amorphous InGaZnO4, Ga atom (bonded to 5 O; 3.14 Å from the defect) at an O vacancy holding two H (charge 0; as two H on metals; the missing O was bonded to 1 Ga and 2 Zn; nearest metals Zn at 1.5 Å, Zn at 2.7 Å, Zn at 2.8 Å, Zn at 3.5 Å and Ga at 3.5 Å) by r²SCAN (remark: not checked against measurements; a learned potential made the glass; the structure isn't a minimum in HSE06; includes a lasting rearrangement of the glass; with the core hole its sign may differ) → initial-state Ga 1s binding-energy shift (relative to its element's mean in the defect-free film) 0.07 eV, initial-state Ga 1s binding-energy shift (relative to the same atom without the defect) -0.05 eV